First-principles data

H3O⁺-assisted hydrolysis of Cd(OH)(H2O)2–TeH (a cluster mimicking CdTe) at the Cd–Te bond in water, 3 further explicit waters, etchant at 1 mol/L, hydrolysis by ωB97M-V/SMD//B3LYP-D4 (remark: this method missed its lab check; the change with temperature is unreliable; the metal has fewer neighbors than in many solids, so may react far more easily than its film; the metal may hold too few waters; ωB97M-V's barriers on metals are below measured ones) -> ΔG‡(80 °C, largest rise from reactants or any earlier minimum) 44.8 kJ/mol, decadic logarithm of the Eyring–Polanyi rate per bond in s⁻¹ at 80 °C with etchant at 1 mol dm⁻³ 6.2, ΔG‡(160 °C, largest rise from reactants or any earlier minimum) 42.1 kJ/mol, decadic logarithm of the Eyring–Polanyi rate per bond in s⁻¹ at 160 °C with etchant at 1 mol dm⁻³ 7.9
OH⁻ attack on a Si(GeH3)(OH)2-GeH3 cluster representing SiGe with Si–Ge bond rupture in aqueous medium, 4 further explicit waters, etchant at 1 mol/L, associative path by ωB97M-V/SMD//B3LYP-D4 (remark: this method missed its lab check; the change with temperature is unreliable; ωB97M-V's barriers for Ge and SiGe are far above those from measured etch rates) -> ΔG‡(80 °C, largest rise from reactants or any earlier minimum) 57.8 kJ/mol, decadic logarithm of the Eyring–Polanyi rate per bond in s⁻¹ at 80 °C with etchant at 1 mol dm⁻³ 4.3
Si-C oxidation in SiF3-CH2SiH3 (SiC or SiCO cluster model) by peroxyethanoic acid, aqueous, 3 further explicit waters, etchant at 1 mol/L, multistep oxidation by ωB97M-V/SMD//B3LYP-D4 (remark: this method missed its lab check; the change with temperature is unreliable; probably too high, as this functional overestimates saddles with a long O-O bond) -> ΔG‡(80 °C, largest rise from reactants or any earlier minimum) 139.5 kJ/mol, decadic logarithm of the Eyring–Polanyi rate per bond in s⁻¹ at 80 °C with etchant at 1 mol dm⁻³ -7.8
aqueous-phase silicon–nitrogen bond hydrolysis assisted by H2SO4 in silicon nitride modeled as the SiF3-NHSiH3 cluster, 3 further explicit waters, etchant at 1 mol/L, its parts already together, associative path by ωB97M-V/SMD//B3LYP-D4 (remark: this method missed its lab check; the change with temperature is unreliable; rough, as its top isn't a saddle; ωB97M-V's Si-N barriers are far below those from measured etch rates) -> Gibbs free energy barrier at 80 °C (largest rise from the reactants or any preceding minimum, including off-path minima) 50.7 kJ/mol, Gibbs free energy barrier at 160 °C (largest rise from the reactants or any preceding minimum, including off-path minima) 67.1 kJ/mol